A 2D form of GeSSe was studied in HSE06 (remark: doubtful), where its electron affinity (EA) equals 5.75 eV. nickel was studied in PBE+SOC, where its magnetic moment equals 0.64 Bohr magnetons per atom. Experimentally, Ni (Fm-3m) has a saturation moment per atom of 0.61 μB (fcc).